First-principles data

| crystal | symmetry | method | result |
|---|---|---|---|
| GeMoO4 | P21212, #18 | r2SCAN+U | magnetization M 0.00 μB/atom |
| Ta2Si | I4/mcm, #140 | DFT-r2SCAN | elastic shear modulus 125 GPa; Young's modulus of elasticity 317 GPa |